| compound | symmetry | system | theory | remark | ionization potential [eV] |
|---|---|---|---|---|---|
| monoclinic In3GaPSb3(010) surface | Cm | 6.6 Å thick layer | DFT (PBEsol) | - | 4.78 |
| orthorhombic Rb2PdF3Br(110) surface | Amm2 | 9.0 Å thick layer | vdW-DF-C09 | doubtful: the cells may differ in a second way, such as a distortion that only some of them made, so their differences needn't come from the stated change | 4.64 |
| BaC2 | C2/c | (010) surface, 9.4 Å film | HSE06 hybrid DFT | - | 4.81 |
| orthorhombic MgCdS2(100) surface | Pna21 | 7.1 Å thick layer | HSEsol | - | 6.93 |
| monoclinic Ba2N2At(010) surface | C2/c | 8.8 Å thick layer | rev-vdW-DF2 | - | 2.44 |
| hexagonal Zr2N2Te(11-20) surface | P63/mmc | 3.7 Å thick layer | HSE06 hybrid DFT | - | 5.95 |
| ZrTaO4 | P21/c | (001) surface, 10.5 Å film | r²SCAN-L | - | 4.04 |
| monoclinic ZrTi2Se6 | C2/m | nanosheet, 1 monolayer | HISS+SOC | doubtful: this k-mesh is coarse for a metal | 5.77 |